DFT results

Task: estimate the r²SCAN+rVV10 result for rhombohedral AsP (space group R-3m, no. 166) (temp. 600 K).
Answer: median speed of heat-carrying phonons along the highest-κ direction 2.2 km s⁻¹ and median lifetime of the phonons responsible for heat conduction along the easiest heat-flow direction 7.6 ps